At the HSE06 on r2SCAN geometries level, a Ga atom (bonded to 5 O; 3.55 Å from the defect) at interstitial H (charge +1; as a hydroxyl; nearest metals Zn at 2.4 Å, Zn at 2.5 Å, Zn at 2.6 Å, Ga at 2.6 Å and In at 2.6 Å) in a-InGaZnO₄ model prepared by cooling at 270 K/ps (remark: such values missed their lab check; a learned potential made the glass) shows a ⁷¹Ga quadrupolar coupling constant C_Q of -13.0 MHz.